Calculated properties

Crystal  Space group  Functional  Result  observed
ZnSeO₃  P2₁/c  DFT (PBEsol)  crystal density 4.79 g cm⁻³  ZnSeO3 (β): density = 4.71 g/cm³
IBrCl  P2₁/c  rev-vdW-DF2  crystal density 4.15 g cm⁻³; formation energy ΔEcp relative to the most competing phases 40 meV/atom  -
HfAu₂  I4/mmm  r2SCAN meta-GGA  crystal density 17.27 g cm⁻³; formation energy ΔEcp relative to the most competing phases -45 meV/atom; atomization energy per atom 5.00 eV/atom; DOS at the Fermi level 0.37 per eV per atom  -
ordered MnSe₀.₈S₀.₂  R-3m  r2SCAN+rVV10  crystal density 5.42 g cm⁻³; formation energy ΔEcp relative to the most competing phases 30 meV/atom; atomization energy per atom 4.05 eV/atom  -
AuGe  P6₃/mmc  r2SCAN meta-GGA  crystal density 11.40 g cm⁻³; formation energy ΔEcp relative to the most competing phases 116 meV/atom; atomization energy per atom 3.54 eV/atom; DOS at the Fermi level 0.32 per eV per atom  -
SrTc2P2  I4/mmm  r2SCAN meta-GGA  crystal density 6.13 g cm⁻³; formation energy ΔEcp relative to the most competing phases -48 meV/atom; atomization energy per atom 5.07 eV/atom; DOS at the Fermi level 0.66 per eV per atom  -
Li₂ZnAl₂O₅  P2₁  r2SCAN meta-GGA  crystal density 3.41 g cm⁻³; formation energy ΔEcp relative to the most competing phases 26 meV/atom; atomization energy per atom 5.28 eV/atom  -
PbPdF₆  R-3  r2SCAN+rVV10  crystal density 6.04 g cm⁻³; formation energy ΔEcp relative to the most competing phases 31 meV/atom; atomization energy per atom 3.54 eV/atom  -